Q: What does rev-vdW-DF2 give for the band of the antisymmetric N-H stretch of weakly hydrogen-bonded NH2 bonded to Si (one mode per cell) at the reacting site after the step N-H* + SiMe2(NMe2)2 → N-SiMe2(NMe2)* + HNMe2 on (0001) face of beta-Si$_3$N$_4$ carrying 6.0 NH$_2$ sites and 6.0 NH sites per nm² (cell covering 1.5 square nanometres) (remark: not checked against measurements; the product may have lower forms)?
A: The IR intensity per cell from the dynamic dipole normal to the surface is 9.7 km/mol.

Task: estimate the r2SCAN+rVV10 result for the band of the rock of CH3 bonded to C (mixed with the rock of CH3 bonded to N; rock of CH2 bonded to C and N; the highest in wavenumber of 4 such; one mode per cell) at the reacting site after the step O-H* + Hf(NEtMe)4 → O-Hf(NEtMe)3* + HNEtMe on a-SiO$_2$ surface at a coverage of 4.1 OH/nm² (cell covering 1.5 square nanometres) (remark: not checked against measurements; one small patch, and a learned potential made the glass; the product may have lower forms).
Answer: IR intensity per cell from the dynamic dipole normal to the surface 18 km/mol

Q: What does rev-vdW-DF2 give for the band of the rock of CH3 bonded to Si (mixed with the antisymmetric Si-C stretch of CH3 bonded to Si; the 3rd highest in wavenumber of 3 such; 3 modes per cell) at the reacting site after the step O-H* + SiMe3(NMe2) → O-SiMe3* + HNMe2 on OH/H-terminated Si(100)-(2×1) (one of each per dimer, all OH on the same side of the dimer row) (cell covering 1.2 square nanometres) (remark: not checked against measurements; the product may have lower forms)?
A: The IR intensity per cell from the dynamic dipole normal to the surface is 0.5 km/mol.

Q: What does PBEsol give for the band of the O-H stretch of OH bonded to Ge and Hf (one mode per cell) at the reacting site after the step O-H* + HfCl4 → O-HfCl3* + HCl on Ge(100)-(2×1), with one OH and one H on each dimer, and every OH on the same side of the row (1.3 nm² cell) (remark: not checked against measurements; the product may have lower forms)?
A: The IR intensity per cell from the dynamic dipole normal to the surface is 34 km/mol.

Task: estimate the r2SCAN+rVV10 result for the band of the O-H stretch of hydrogen-bonded OH bonded to two Hf (2 modes per cell) at the reacting site before the step O-H* + SiMe3(NMe2) → O-SiMe3* + HNMe2 on hydroxylated monoclinic HfO$_2$(-111) with terminal and bridging OH densities of 2.3 and 2.3 nm⁻² respectively (cell covering 1.3 square nanometres) (remark: not checked against measurements).
Answer: IR intensity per cell from the dynamic dipole normal to the surface 75 km/mol

Task: estimate the rev-vdW-DF2 result for the band of the O-H stretch of hydrogen-bonded OH bonded to two Al (one mode per cell) at the reacting site after the step O-H* + SiCl4 → O-SiCl3* + HCl on hydroxyl-terminated α-Al$_2$O$_3$(0001) (15.3 μ-OH/nm²) (cell covering 1.4 square nanometres) (remark: not checked against measurements; the product may have lower forms).
Answer: IR intensity per cell from the dynamic dipole normal to the surface 130 km/mol

Task: estimate the PBEsol result for the band of the rock of NH2 bonded to N and Ru (mixed with the twist of NH2 bonded to N and Ru; one mode per cell) at the reacting site after the step N2H4 → NHNH2* + H* (N2H4 dissociates at a bond to H) on clean Ru(0001) surface (cell covering 1.0 square nanometres) (remark: not checked against measurements; the product may have lower forms).
Answer: IR intensity per cell from the dynamic dipole normal to the surface 0.0 km/mol

Q: What does rev-vdW-DF2 give for the band of the bend of OH bonded to two Zr (the 2nd highest in wavenumber of 4 such; one mode per cell) at the reacting site after the step O-H* + MoO2Cl2 → O-MoO2Cl* + HCl on (-111) facet of monoclinic ZrO$_2$ hydroxylated to 4.5 bridging OH sites per nm² (cell covering 1.3 square nanometres) (remark: not checked against measurements; the product may have lower forms)?
A: The IR intensity per cell from the dynamic dipole normal to the surface is 1.8 km/mol.